Computed values

the aqueous cleavage of the Si-N bond of SiF3-NHCH3 (a cluster model of SiCN) by H3PO4, 3 further explicit waters, etchant at 1 mol/L, associative path by r²SCAN-D4/SMD//B3LYP-D4 (remark: this method missed its lab check; the change with temperature is unreliable; ωB97M-V's Si-N barriers are far below those from measured etch rates) -> decadic logarithm of the Eyring–Polanyi rate per bond in s⁻¹ at 80 °C with etchant at 1 mol dm⁻³ 3.5, decadic logarithm of the Eyring–Polanyi rate per bond in s⁻¹ at 160 °C with etchant at 1 mol dm⁻³ 5.5
the aqueous cleavage of the Si-O bond of Si(NH2)2(OH)-OSiH3 (a cluster model of silicon oxynitride) by two HF, 3 further explicit waters, etchant at 1 mol/L, its parts already together, associative path by LC-ωPBE-D3(BJ)/SMD//B3LYP-D4 (remark: this method missed its lab check; the change with temperature is unreliable; probably overstates the barrier, as another protonated group would leave first) -> log10 of the per-bond transition state theory rate in s⁻¹ at 80 °C with 1 M preformed etchant complex 0.4
the aqueous cleavage of the Si-O bond of Si(CH3)F2-OSiH3 (a cluster model of a low-k organosilicate) by F⁻, 3 further explicit waters, etchant at 1 mol/L, associative path by DLPNO-CCSD(T)/CBS//B3LYP-D4 plus ωB97M-V/SMD solvation (remark: this method missed its lab check; the change with temperature is unreliable; rough, as its top isn't a saddle) -> decadic logarithm of the Eyring–Polanyi rate per bond in s⁻¹ at 80 °C with etchant at 1 mol dm⁻³ -0.1
wet-etch Ti-N bond cleavage of Ti(NH2)3-NHTi(NH2)3 by aqueous HCl (cluster model of a nitrogen-rich nitride of Ti), 3 further explicit waters, etchant at 1 mol/L, its parts already together, direct path with no adduct by ωB97M-V/C-PCM//B3LYP-D4 (remark: this method missed its lab check; the change with temperature is unreliable; the metal has fewer neighbors than in many solids, so may react far more easily than its film; the metal may hold too few waters; ωB97M-V's barriers on metals are below measured ones; forms with a further bridge, which can be much lower, were left out) -> log10 of the per-bond transition state theory rate in s⁻¹ at 80 °C with 1 M preformed etchant complex 2.8
breaking of the Ge-O bond of GeH3-OH by acid hydrolysis with H3O⁺ as the aqueous etchant, 3 further explicit waters, etchant at 1 mol/L, associative path by ωB97M-V/C-PCM//B3LYP-D4 (remark: this method missed its lab check; the change with temperature is unreliable) -> decadic logarithm of the Eyring–Polanyi rate per bond in s⁻¹ at 80 °C with etchant at 1 mol dm⁻³ 6.6, decadic logarithm of the Eyring–Polanyi rate per bond in s⁻¹ at 160 °C with etchant at 1 mol dm⁻³ 6.3
the aqueous cleavage of the Sc-O bond of Sc(OH)2(H2O)-OSc(OH)2(H2O) (a cluster model of Sc2O3) by HCl, 3 further explicit waters, etchant at 1 mol/L, its parts already together, a path on which the metal first binds the new group by LC-ωPBE-D3(BJ)/SMD//B3LYP-D4 (remark: this method missed its lab check; the change with temperature is unreliable; the metal has fewer neighbors than in many solids, so may react far more easily than its film; the metal may hold too few waters; ωB97M-V's barriers on metals are below measured ones; forms with a further bridge, which can be much lower, were left out) -> log10 of the per-bond transition state theory rate in s⁻¹ at 80 °C with 1 M preformed etchant complex 6.2
the aqueous cleavage of the Ga-O bond of GaCl2(H2O)-OGa(OH)2(H2O) (a cluster model of Ga2O3) by HF2⁻, 3 further explicit waters, etchant at 1 mol/L, a path on which the metal first binds the new group by r²SCAN-D4/SMD//B3LYP-D4 (remark: this method missed its lab check; the change with temperature is unreliable; another path, with a much lower barrier, may be taken instead; the metal has fewer neighbors than in many solids, so may react far more easily than its film; the metal may hold too few waters; ωB97M-V's barriers on metals are below measured ones; forms with a further bridge, which can be much lower, were left out) -> decadic logarithm of the Eyring–Polanyi rate per bond in s⁻¹ at 80 °C with etchant at 1 mol dm⁻³ 8.6
the aqueous cleavage of the Si-C bond of SiF3-CH2SiH3 (a cluster model of SiC or SiCO) by HF with H3O⁺, 3 further explicit waters, etchant at 1 mol/L, its parts already together, associative path by LC-ωPBE-D3(BJ)/SMD//B3LYP-D4 (remark: this method missed its lab check; the change with temperature is unreliable) -> log10 of the per-bond transition state theory rate in s⁻¹ at 80 °C with 1 M preformed etchant complex -11.4
aqueous In(OH)2(H2O)-AsH2 + HF reaction (In–As cleavage, InAs cluster model), 1 further explicit water, etchant at 1 mol/L, a path on which the metal first binds the new group by DLPNO-CCSD(T)/CBS//B3LYP-D4 plus ωB97M-V/SMD solvation (remark: this method missed its lab check; the change with temperature is unreliable; the metal has fewer neighbors than in many solids, so may react far more easily than its film; the metal may hold too few waters; ωB97M-V's barriers on metals are below measured ones) -> decadic logarithm of the Eyring–Polanyi rate per bond in s⁻¹ at 80 °C with etchant at 1 mol dm⁻³ -3.3
aqueous-phase Si–N bond breaking by H3PO4 in silicon nitride modeled by the Si(OH)3-NHSiH3 cluster, 4 further explicit waters, etchant at 1 mol/L, associative path by ωB97M-V/C-PCM//B3LYP-D4 (remark: this method missed its lab check; the change with temperature is unreliable; ωB97M-V's Si-N barriers are far below those from measured etch rates) -> decadic logarithm of the Eyring–Polanyi rate per bond in s⁻¹ at 80 °C with etchant at 1 mol dm⁻³ 5.7, decadic logarithm of the Eyring–Polanyi rate per bond in s⁻¹ at 160 °C with etchant at 1 mol dm⁻³ 5.1
Al-Sb hydrolysis step in acidic wet etching of AlSb (modeled by the AlCl2(H2O)-SbH2 cluster) with aqueous H3O⁺, 3 further explicit waters, etchant at 1 mol/L, hydrolysis by PBE0-D3(BJ)/SMD//B3LYP-D4 (remark: this method missed its lab check; the change with temperature is unreliable; the metal has fewer neighbors than in many solids, so may react far more easily than its film; the metal may hold too few waters; ωB97M-V's barriers on metals are below measured ones) -> decadic logarithm of the Eyring–Polanyi rate per bond in s⁻¹ at 80 °C with etchant at 1 mol dm⁻³ 4.6, decadic logarithm of the Eyring–Polanyi rate per bond in s⁻¹ at 160 °C with etchant at 1 mol dm⁻³ 4.4
aqueous oxidation of the Si-H bond of Si(GeH3)3-H (a SiGe cluster model) by H2O2 with F⁻, 3 further explicit waters, etchant at 1 mol/L, its parts already together, multistep oxidation by ωB97M-V/C-PCM//B3LYP-D4 (remark: this method missed its lab check; the change with temperature is unreliable) -> log10 of the per-bond transition state theory rate in s⁻¹ at 80 °C with 1 M preformed etchant complex -7.9
HF2⁻ attack on a SiH2(GeH3)-GeH3 cluster representing SiGe with Si–Ge bond rupture in aqueous medium, 2 further explicit waters, etchant at 1 mol/L, associative path by r²SCAN-D4/SMD//B3LYP-D4 (remark: this method missed its lab check; the change with temperature is unreliable; ωB97M-V's barriers for Ge and SiGe are far above those from measured etch rates) -> decadic logarithm of the Eyring–Polanyi rate per bond in s⁻¹ at 80 °C with etchant at 1 mol dm⁻³ -0.4
the aqueous cleavage of the Si-O bond of Si(CH2OH)(OH)2-OSiH3 (a cluster model of a low-k film or a silane's monolayer) by H3PO4, 3 further explicit waters, etchant at 1 mol/L, associative path by PBE0-D3(BJ)/SMD//B3LYP-D4 (remark: this method missed its lab check; the change with temperature is unreliable) -> decadic logarithm of the Eyring–Polanyi rate per bond in s⁻¹ at 80 °C with etchant at 1 mol dm⁻³ 2.2, decadic logarithm of the Eyring–Polanyi rate per bond in s⁻¹ at 160 °C with etchant at 1 mol dm⁻³ 2.0
Si–N bond cleavage in Si(OH)2F-NHSiH3 (a silicon nitride cluster model) by HF2⁻ with NH4⁺ in aqueous solution, 3 further explicit waters, etchant at 1 mol/L, its parts already together, associative path by LC-ωPBE-D3(BJ)/SMD//B3LYP-D4 (remark: this method missed its lab check; the change with temperature is unreliable; ωB97M-V's Si-N barriers are far below those from measured etch rates) -> log10 of the per-bond transition state theory rate in s⁻¹ at 80 °C with 1 M preformed etchant complex 4.3
HF2⁻ attack on an InF2(H2O)-OIn(OH)2(H2O) cluster representing In2O3 with In–O bond rupture in aqueous medium, 3 further explicit waters, etchant at 1 mol/L, a path on which the metal first binds the new group by PBE0-D3(BJ)/SMD//B3LYP-D4 (remark: this method missed its lab check; the change with temperature is unreliable; the metal has fewer neighbors than in many solids, so may react far more easily than its film; the metal may hold too few waters; ωB97M-V's barriers on metals are below measured ones; forms with a further bridge, which can be much lower, were left out) -> decadic logarithm of the Eyring–Polanyi rate per bond in s⁻¹ at 80 °C with etchant at 1 mol dm⁻³ 5.6
hydrolysis of the Ge–Si bond in the SiGe cluster model GeH2(SiH3)-SiH3 by H2O in aqueous solution, 1 further explicit water, in pure water, direct path with no adduct by DLPNO-CCSD(T)/CBS//B3LYP-D4 plus ωB97M-V/SMD solvation (remark: this method missed its lab check; the change with temperature is unreliable; ωB97M-V's barriers for Ge and SiGe are far above those from measured etch rates) -> decadic logarithm of the Eyring–Polanyi rate per bond in s⁻¹ at 80 °C in neat water -21.3, decadic logarithm of the Eyring–Polanyi rate per bond in s⁻¹ at 160 °C in neat water -16.1
the aqueous cleavage of the Si-Ge bond of Si(SiH3)2(OH)-GeH3 (a cluster model of SiGe) by OH⁻, 3 further explicit waters, etchant at 1 mol/L, associative path by PBE0-D3(BJ)/SMD//B3LYP-D4 (remark: this method missed its lab check; the change with temperature is unreliable; ωB97M-V's barriers for Ge and SiGe are far above those from measured etch rates) -> decadic logarithm of the Eyring–Polanyi rate per bond in s⁻¹ at 80 °C with etchant at 1 mol dm⁻³ 4.3
hydrolysis of the Sn–O bond in the SnO2 cluster model SnF3-OSn(OH)3 by H2O in aqueous solution, 3 further explicit waters, in pure water, hydrolysis by LC-ωPBE-D3(BJ)/SMD//B3LYP-D4 (remark: this method missed its lab check; the change with temperature is unreliable; the metal has fewer neighbors than in many solids, so may react far more easily than its film; the metal may hold too few waters; ωB97M-V's barriers on metals are below measured ones; forms with a further bridge, which can be much lower, were left out) -> decadic logarithm of the Eyring–Polanyi rate per bond in s⁻¹ at 80 °C in neat water 2.7, decadic logarithm of the Eyring–Polanyi rate per bond in s⁻¹ at 160 °C in neat water 4.6
the aqueous cleavage of the Si-Si bond of SiH2(OH)-SiH3 (a cluster model of silicon) by HF with H3O⁺, 3 further explicit waters, etchant at 1 mol/L, its parts already together, associative path by LC-ωPBE-D3(BJ)/SMD//B3LYP-D4 (remark: this method missed its lab check; the change with temperature is unreliable) -> log10 of the per-bond transition state theory rate in s⁻¹ at 80 °C with 1 M preformed etchant complex -6.3
aqueous oxidation of an edge Si(OH)2-Si linkage in an H-terminated 10-atom Si cluster that represents the (100) surface, by H2O2 in the presence of HF, 3 further explicit waters, etchant at 1 mol/L, its parts already together, multistep oxidation by LC-ωPBE-D3(BJ)/SMD//B3LYP-D4 (remark: this method missed its lab check; the change with temperature is unreliable) -> log10 of the per-bond transition state theory rate in s⁻¹ at 80 °C with 1 M preformed etchant complex -4.0
aqueous cleavage of the Si-O bond of Si(CH3)2-O in the ring Si(CH3)2O(SiH2O)3 (a cluster model of a low-k organosilicate) by water (helped by H3PO4), 3 further explicit waters, etchant at 1 mol/L, direct path with no adduct by LC-ωPBE-D3(BJ)/SMD//B3LYP-D4 (remark: this method missed its lab check; the change with temperature is unreliable) -> decadic logarithm of the Eyring–Polanyi rate per bond in s⁻¹ at 80 °C with etchant at 1 mol dm⁻³ -3.4, decadic logarithm of the Eyring–Polanyi rate per bond in s⁻¹ at 160 °C with etchant at 1 mol dm⁻³ -2.2
Si–H hydrolysis of SiF3-H (aqueous, H3PO4-assisted), 3 further explicit waters, etchant at 1 mol/L, associative path by ωB97M-V/C-PCM//B3LYP-D4 (remark: this method missed its lab check; the change with temperature is unreliable) -> decadic logarithm of the Eyring–Polanyi rate per bond in s⁻¹ at 80 °C with etchant at 1 mol dm⁻³ 0.9, decadic logarithm of the Eyring–Polanyi rate per bond in s⁻¹ at 160 °C with etchant at 1 mol dm⁻³ 1.5
aqueous cleavage of the Si-N bond of SiCl(OH)2-NHSiH3 (a cluster model of nitride with leftover Cl) by F⁻, 3 further explicit waters, etchant at 1 mol/L, associative path by PBE0-D3(BJ)/SMD//B3LYP-D4 (remark: this method missed its lab check; the change with temperature is unreliable; ωB97M-V's Si-N barriers are far below those from measured etch rates) -> decadic logarithm of the Eyring–Polanyi rate per bond in s⁻¹ at 80 °C with etchant at 1 mol dm⁻³ 1.9
aqueous cleavage of the Al-O bond of [Al(OH)3-OSi(OH)3]⁻ (a cluster model of a silicate of Al) by H2O2 (keeping its O-O bond), 3 further explicit waters, etchant at 1 mol/L, a path on which the metal first binds the new group by PBE0-D3(BJ)/SMD//B3LYP-D4 (remark: this method missed its lab check; the metal has fewer neighbors than in many solids, so may react far more easily than its film; the metal may hold too few waters; ωB97M-V's barriers on metals are below measured ones; forms with a further bridge, which can be much lower, were left out) -> decadic logarithm of the Eyring–Polanyi rate per bond in s⁻¹ at 25 °C with etchant at 1 mol dm⁻³ 0.2
reaction in water of the HF2⁻ anion with the silicon nitride model compound Si(NH2)3-NH2 to break the Si–N bond, no further explicit waters, etchant at 1 mol/L, associative path by DLPNO-CCSD(T)/CBS//B3LYP-D4 plus ωB97M-V/SMD solvation (remark: this method missed its lab check; the change with temperature is unreliable; with so few waters the barrier may be far off; ωB97M-V's Si-N barriers are far below those from measured etch rates) -> decadic logarithm of the Eyring–Polanyi rate per bond in s⁻¹ at 80 °C with etchant at 1 mol dm⁻³ 1.1
wet-chemical Si-Si bond oxidation by aqueous peracetic acid in a Si(OH)3-Si(SiH3)3 cluster representing silicon, 3 further explicit waters, etchant at 1 mol/L, multistep oxidation by LC-ωPBE-D3(BJ)/SMD//B3LYP-D4 (remark: this method missed its lab check; the change with temperature is unreliable) -> decadic logarithm of the Eyring–Polanyi rate per bond in s⁻¹ at 80 °C with etchant at 1 mol dm⁻³ -1.2
hydrolysis of the Hf–O bond in the HfO2 cluster model Hf(OH)F2-OHf(OH)3 by H2O in aqueous solution, 3 further explicit waters, in pure water, hydrolysis by ωB97M-V/C-PCM//B3LYP-D4 (remark: this method missed its lab check; the change with temperature is unreliable; the metal has fewer neighbors than in many solids, so may react far more easily than its film; the metal may hold too few waters; ωB97M-V's barriers on metals are below measured ones; forms with a further bridge, which can be much lower, were left out) -> decadic logarithm of the Eyring–Polanyi rate per bond in s⁻¹ at 80 °C in neat water 1.9, decadic logarithm of the Eyring–Polanyi rate per bond in s⁻¹ at 160 °C in neat water 3.8
aqueous Ge(SiH3)3-OH + H3PO4 reaction (Ge–O cleavage, SiGe cluster model), 3 further explicit waters, etchant at 1 mol/L, direct path with no adduct by PBE0-D3(BJ)/SMD//B3LYP-D4 (remark: this method missed its lab check; the change with temperature is unreliable) -> decadic logarithm of the Eyring–Polanyi rate per bond in s⁻¹ at 80 °C with etchant at 1 mol dm⁻³ 3.8, decadic logarithm of the Eyring–Polanyi rate per bond in s⁻¹ at 160 °C with etchant at 1 mol dm⁻³ 3.5
cleavage of the boron–nitrogen bond of B(NH2)(OH)-NHB(NH2)2, a cluster model of BN, by water in aqueous solution, 3 further explicit waters, in pure water, associative path by LC-ωPBE-D3(BJ)/SMD//B3LYP-D4 (remark: this method missed its lab check; the change with temperature is unreliable) -> decadic logarithm of the Eyring–Polanyi rate per bond in s⁻¹ at 80 °C in neat water -0.3, decadic logarithm of the Eyring–Polanyi rate per bond in s⁻¹ at 160 °C in neat water 0.3
hydrolysis of the Mo–O bond in the MoO3 cluster model MoO2(OH)-OMoO2OH by H2O in aqueous solution, no further explicit waters, etchant at 1 mol/L, hydrolysis by r²SCAN-D4/SMD//B3LYP-D4 (remark: this method missed its lab check; the change with temperature is unreliable; the metal has fewer neighbors than in many solids, so may react far more easily than its film; the metal may hold too few waters; ωB97M-V's barriers on metals are below measured ones; forms with a further bridge, which can be much lower, were left out) -> decadic logarithm of the Eyring–Polanyi rate per bond in s⁻¹ at 80 °C in neat water 7.6, decadic logarithm of the Eyring–Polanyi rate per bond in s⁻¹ at 160 °C in neat water 7.7
aqueous-phase Si–N bond breaking by H3PO4 in silicon nitride modeled by the SiF3-NHSiH3 cluster, 2 further explicit waters, etchant at 1 mol/L, associative path by PBE0-D3(BJ)/SMD//B3LYP-D4 (remark: this method missed its lab check; the change with temperature is unreliable; rough, as its top isn't a saddle; ωB97M-V's Si-N barriers are far below those from measured etch rates) -> decadic logarithm of the Eyring–Polanyi rate per bond in s⁻¹ at 80 °C with etchant at 1 mol dm⁻³ 7.0, decadic logarithm of the Eyring–Polanyi rate per bond in s⁻¹ at 160 °C with etchant at 1 mol dm⁻³ 6.5